Crystal & Symmetry & System & Method & Result \\
\hline
GaAl3P2Sb2(010) surface & Cm & 4.1-Å-thick slab & HSE06 & electron affinity 3.53 eV \\
CuSO3 & C2/m & - & rVV10 & computed widest gap near the Fermi level 2.341 eV; computed gap between filled and empty levels 0.310 eV \\